compound	space group	system	theory	remark	result
clean GaN(10-10)	-	B atom (bonded to 3 F, and to N of the surface) of intact adsorbed BF3, at a coverage of 1.01/nm²	PBEsol ΔSCF on r2SCAN+rVV10 geometries	not checked against measurements; partly dissociated, with a bond stretched by over 18%	B 1s CLS relative to B coordinated to 3 F in an isolated BF3 molecule -4.50 eV
alpha-quartz SiO2	P3221	B on Si's site next to Mg on Si's site, charge -1, atom: B with 3 O at 1.36 to 1.38 Å, part of the defect	PBEsol ΔSCF on r2SCAN geometries	such values missed their lab check, which had only other elements	B 1s binding energy minus that of boron substituting for silicon in charge state -1 0.95 eV
OH- and H-passivated Si(100)-2×1 (one of each per dimer, OH lining one side of the row and H the other)	-	B atom (bonded to 3 C, and to O of the surface) of intact adsorbed BMe3, at a coverage of 0.85/nm²	PBEsol ΔSCF on r2SCAN+rVV10 geometries	not checked against measurements; the surface is metastable, as it has a lower form	core-level B 1s binding-energy shift (relative to B bonded to 3 C in gaseous BMe3) -2.47 eV
bare Ir(111)	-	B atom (bonded to 3 C, and to 3 Ir of the surface) of intact adsorbed BMe3, coverage 0.98 per nm²	PBEsol ΔSCF on r2SCAN+rVV10 geometries	not checked against measurements; at best metastable, as a reacted form is lower	core-level B 1s binding-energy shift (relative to B bonded to 3 C in gaseous BMe3, after adding the adsorbate-free surface's work function) -1.19 eV
AlN(10-10), with one NH2 on each top Al and one H on each top N	-	B atom (bonded to 3 Cl, and to N of the surface) of intact adsorbed BCl3, coverage 1.08 per nm²	r2SCAN ΔSCF on r2SCAN+rVV10 geometries	not checked against measurements	B 1s CLS relative to B coordinated to 3 Cl in an isolated BCl3 molecule -3.24 eV; ΔBE_initial(B 1s) vs. B bonded to 3 Cl in BCl3(g) -1.85 eV; screening contribution to the B 1s binding energy shift with respect to B bound to 3 Cl atoms in gaseous BCl3 -1.39 eV
4H-SiC	P63mc	B on C's site next to Mg on Si's site, 4H polytype, charge -1, on the C site with 4 Si at 1.89 Å and the Si site with 4 C at 1.89 to 1.90 Å, atom: B with 3 Si at 1.91 to 1.92 Å and 1 Mg at 2.31 Å, part of the defect	PBEsol ΔSCF on r2SCAN geometries	such values missed their lab check, which had only other elements; less sure, as charge may have moved towards the hole	B 1s binding energy minus that of boron substituting for silicon in charge state -1 -2.12 eV
hexagonal boron nitride	-	Si–N defect pair (Si_B–N_B), at the measured lattice, charge +1, atom: B with 3 N at 1.42 to 1.54 Å, 2.7 Å from the defect	PBEsol ΔSCF on r2SCAN geometries	such values missed their lab check, which had only other elements	B 1s binding energy shift with respect to the pristine bulk 1.42 eV
zinc-blende gallium monoarsenide	-	Cu–B defect pair (Cu_Ga–B_Ga), charge -2, atom: B with 4 As at 2.14 to 2.18 Å, part of the defect	PBEsol ΔSCF on r2SCAN geometries	such values missed their lab check, which had only other elements; one k-point can split like atoms by about 0.3 eV	B 1s binding energy minus that of boron substituting for gallium in charge state 0 -0.56 eV